Computed values

r²SCAN run on Y2ScZr3N6 in C2/m finished: colour CIELAB (L*) = 76, colour CIELAB (a*) = 24, colour CIELAB (b*) = 70, colour CIELAB (C*) = 75
r²SCAN run on Ca8GaGe2 in C2/m (remark: metallic, and in good metals electrons carry most of the heat) finished: bulk over shear modulus = 1.70, longitudinal sound speed = 4.38 km/s, transverse sound speed = 2.51 km/s, mean sound speed = 2.79 km/s, Debye temperature = 266 K, minimum lattice thermal conductivity = 0.54 W/(m K)